Computed values

1. Co2B (cobalt boride) (I4/mcm), (101) face, 6.4 Å slab: WC near-Fermi-level density of states (DOS, window half-width ≈ 0.2 eV) 1.222 states/eV per atom, spin polarisation near the Fermi level -58.85 %, largest atomic spin magnetic moment 1.258 Bohr magnetons
2. WSi2, (110) film, about 9 Å thick, with Mo for the outermost W: PBEsol near-Fermi-level density of states (DOS, window half-width ≈ 0.2 eV) 0.469 states/eV per atom
3. ZrGe2 (zirconium germanide) (Cmcm), (001) face, 9.4 Å slab: PBE (remark: doubtful) near-Fermi-level density of states (DOS, window half-width ≈ 0.2 eV) 0.357 states/eV per atom
4. W2TiCN2 (11-20) surface (P-6m2), 7.2 Å slab: PBEsol near-Fermi-level density of states (DOS, window half-width ≈ 0.2 eV) 0.559 states/eV per atom
5. MnFeNi2 intermetallic (I-4m2): PBEsol near-Fermi-level density of states (DOS, window half-width ≈ 0.2 eV) 0.783 states/eV per atom, ⟨v_F⟩ 2.848 10⁵ m/s, spin polarisation near the Fermi level -28.06 %, largest atomic spin magnetic moment 3.150 Bohr magnetons
6. VIr3 (I4/mmm), (100) surface, 9.5 Å film: r²SCAN near-Fermi-level density of states (DOS, window half-width ≈ 0.2 eV) 0.972 states/eV per atom
7. bcc Fe (001) surface, 15.6 Å slab: PBE+rVV10L near-Fermi-level density of states (DOS, window half-width ≈ 0.2 eV) 1.129 states/eV per atom, spin polarisation near the Fermi level 3.32 %, largest atomic spin magnetic moment 2.963 Bohr magnetons
8. NbC (niobium carbide) (F-43m), (110) face, 8.5 Å slab: LDA near-Fermi-level density of states (DOS, window half-width ≈ 0.2 eV) 0.436 states/eV per atom